Simulation summary

Crystal, Symmetry, Theory, Remark, Result
H₆IrPbRb, "P3m1, No. 156", PBEsol+SOC, -, directional harmonic mean hole mass ⟨1/mh*⟩⁻¹ 1.415 m_e
ClO₂PbY, "I4mm, No. 107", DFT (PBEsol), doubtful, directional harmonic mean hole mass ⟨1/mh*⟩⁻¹ 2.096 m_e
CsLiSO4, F-43m, r2SCAN meta-GGA, doubtful, directional harmonic mean hole mass ⟨1/mh*⟩⁻¹ 2.885 m_e
Bi₃S₄SbTe₂, "Cm, No. 8", rVV10, -, directional harmonic mean hole mass ⟨1/mh*⟩⁻¹ 0.867 m_e; shear modulus (VRH average) 21.89 GPa; Hill-averaged Young's modulus 55.18 GPa; highest Γ-point phonon frequency of the simulation cell 232.6 cm^-1; ν (Hill average) 0.261
Ag₂Cu₂S₄Ti, "I4̄2m, No. 121", v2-sregTM, -, directional harmonic mean hole mass ⟨1/mh*⟩⁻¹ 1.130 m_e
In₂Te₅ (diindium pentatelluride), "I4/m, No. 87", r2SCAN meta-GGA, -, directional harmonic mean hole mass ⟨1/mh*⟩⁻¹ 0.527 m_e
C2SbO3, C2/m, r2SCAN+D4, -, directional harmonic mean hole mass ⟨1/mh*⟩⁻¹ 0.734 m_e
BrLi₂N₃, "P4/mbm, No. 127", revTPSS, doubtful, directional harmonic mean hole mass ⟨1/mh*⟩⁻¹ 0.946 m_e